Crystal  System  Theory  Ir-C distance in the transition state (breaking bond) [Å]  Magnitude of the transition state's imaginary frequency (rigid slab) [cm-1]  Net Bader charge on the adsorbate in the transition state [e]  Zero-point correction to the forward barrier [eV]
reaction Ir(acac)(CO)2* → Ir(acac)(CO)* + CO* on Ir(211) precovered with 7.7 CO per nm²  1.82 nm² cell, acac: acetylacetonate  rev-vdW-DF2  2.32  136  -0.10  -0.01